Calculated properties

tetragonal FePd2Au [P4/mmm, #123] was studied in DFT (r2SCAN), where its net spin moment equals 0.00 μB per atom.

Within optB86b-vdW, rhombohedral PbSnF6 [R-3, #148] is found to have a net spin moment of 0.00 μB per atom.

Within DFT (r2SCAN), tetragonal RbNa5O3 [P4/nmm, #129] is found to have a net spin moment of 0.00 μB per atom.

Within r²SCAN+U+rVV10, MnHfBr6 [P-31c] is found to have a net spin moment of 0.00 μB per atom.

Within r²SCAN+rVV10, orthorhombic CsNa2I3 [Immm, #71] is found to have a net spin moment of 0.00 μB per atom.

Within DFT (PBE), Mn2O3(TeO3) [P31m] is found to have a net spin moment of 0.00 μB per atom.

Cs2PaUO6 [Fm-3m] was studied in hybrid DFT (HSE06), where its net spin moment equals 0.10 μB per atom.

monoclinic Au7Be [C2/m, #12] was studied in DFT (r2SCAN), where its net spin moment equals 0.00 μB per atom.

Within DFT (PBE), orthorhombic TaCoNi [Imma, #74] is found to have a net spin moment of 0.00 μB per atom.

Within DFT (PBE), trigonal BaZnAsH [P3m1, #156] is found to have a net spin moment of 0.00 μB per atom.

Within DFT (PBE), monoclinic Li7CuO2(O2)4 [C2/m, #12] is found to have a net spin moment of 0.00 μB per atom.

Within DFT (r2SCAN), monoclinic Li7Pr2C [P2/m, #10] (remark: 4f moments left out) is found to have a net spin moment of 0.00 μB per atom.